Simulation summary

* Nb3GaSi (Cmmm, #65): r²SCAN modulus of rigidity (G) 116 GPa, Young's modulus of elasticity 289 GPa
* NaGeTaO5 (C2/c, #15): r²SCAN magnetization M 0.0 μB per atom
* CdAl4As4Se (Imm2, #44): r²SCAN modulus of rigidity (G) 37 GPa, Young's modulus of elasticity 94 GPa
* Ti2O3 (titanium(III) oxide) (C2/c, #15): r²SCAN+U with independent particles and r²SCAN+U's gap spread of the absorption onset energy E_onset between polarisations 0.14 eV, IPA optical dielectric constant 6.86, linear absorption coefficient at a wavelength of 589 nm 17.07 per μm, maximum theoretical power conversion efficiency (PCE) of a solar absorber layer 50 nm thick 14.9 %; vs measured: Ti2O3 (R-3c): electronic permittivity 27.7 (along c, IR reflectance oscillator fit)
* Cu2HgGeSe2S2 (C2): r²SCAN volume 21 Å³ per atom
* Ag2CdSiS4 (Pna2_1, #33): r²SCAN bulk modulus B_0 60 GPa
* HfGeO4 (I41/a), temperature: 300, grain: 20, mass of: Hf, mass: 89.0: Boltzmann equation in r²SCAN, with Hf's mass set to 89 average lattice thermal conductivity at 300 K (BTE, r2SCAN) with the atomic mass of one element changed 14.34 W/m·K, lattice thermal conductivity along the most conductive direction at 300 K (BTE, r2SCAN, atomic mass of one element changed) 16.44 W/m·K, lattice thermal conductivity along the least conductive direction at 300 K (BTE, r2SCAN, one element's atomic mass modified) 10.13 W/m·K, κ_lat anisotropy ratio (max/min) at 300 K from the r2SCAN phonon BTE with mass substitution on a single element 1.62, isotopically pure average lattice thermal conductivity at 300 K (r2SCAN, BTE, one element's mass changed) 14.57 W/m·K, r²SCAN BTE mode-averaged phonon linewidth normalized by frequency at 300 K with mass substitution on one element 1.07 %
* margarosanite (Ca2PbSi3O9), temperature: 300: PBEsol PBEsol phonon thermal conductivity in the c direction at 300 K from the Boltzmann transport equation 1.50 W/m·K